{"compound": "BaZrN2", "space_group": "R-3m", "method": "PBEsol", "remark": "doubtful: the average over energy may be far from the value at the Fermi level itself, and can even change the other way", "density of states within about 0.2 eV of the Fermi level [states/eV per atom]": 0.184}
{"compound": "HfZr2CrC4", "space_group": "P-1", "system": "P-1 ordering", "method": "HSE06", "remark": "doubtful: it includes the strain energy of another functional's geometry", "energy relative to the C2/m order [meV/atom]": 6.732}
{"compound": "CoAg2AuIn2", "space_group": "P3m1", "method": "PBEsol+DMFT", "largest lasting moment of a d shell in the paramagnet [μB]": 1.551, "largest instantaneous moment of a d shell [μB]": 1.806, "mass enhancement of the quasiparticles": 5.075}
{"compound": "Ba3MnSb2O6", "space_group": "P-3m1", "system": "pressure: 3 GPa", "method": "HLE17", "calculated band gap [eV]": 0.0}
{"compound": "C6H8Al2O4", "space_group": "P-1", "system": "+2% strain along [001], no Poisson relaxation", "method": "evGW@r2SCAN", "calculated band gap [eV]": 5.6}
{"compound": "Pd6AuPt", "space_group": "P4/mmm", "method": "PET-MAD-S 1.6 (machine-learned potential)", "lowest optical phonon at the zone centre (negative if imaginary) [cm⁻¹]": 76.84}
{"compound": "MgZnV2O6", "space_group": "Amm2", "system": "moments aligned ↑↑↓", "method": "GAM", "largest spin moment on one atom [μB]": 1.111, "energy relative to the parallel start [meV per V atom]": 0.685}
{"compound": "MgZn2HgSTe3", "space_group": "Pm", "method": "LDA", "remark": "doubtful: it includes the strain energy of another functional's geometry", "energy of formation [eV per atom]": -0.5}
{"compound": "Y2Cu2Se", "space_group": "P-6m2", "method": "PBEsol", "energy of formation [eV per atom]": -0.8}
{"compound": "Ta3Co2Ga3", "space_group": "P-62m", "method": "PET-OMat-S (machine-learned potential)", "lowest optical phonon at the zone centre (negative if imaginary) [cm⁻¹]": 93.85}
{"compound": "Pt6HfGe4", "space_group": "P-6m2", "method": "vdW-DF-cx", "density of states within about 0.4 eV of the Fermi level [states/eV per atom]": 0.345}
{"compound": "Zr8FeCoZn2", "space_group": "I4/mmm", "method": "PBEsol", "transverse speed of sound in a polycrystal [km/s]": 2.495, "elastic Debye temperature [K]": 314.2}
{"compound": "C3H3N3S3", "space_group": "P-1", "method": "HSE12s", "calculated smallest direct gap [eV]": 3.175}
{"compound": "TiCo2Sn", "space_group": "P4/mmm", "system": "+1% equibiaxial strain in (001), other strain components zero", "method": "MACE-MPA-0 (machine-learned potential)", "lowest optical phonon at the zone centre (negative if imaginary) [cm⁻¹]": 121.3}
{"compound": "Sc2CuGeO5", "space_group": "P3m1", "method": "revTPSS", "net moment [μB per atom]": 0.1}
{"compound": "LiMgIr4Sn4", "space_group": "Pmm2", "system": "+1.5% equibiaxial strain in (001), other strain components zero", "method": "r²SCAN", "remark": "doubtful", "energy relative to the unstrained cell [meV/atom]": 7.267}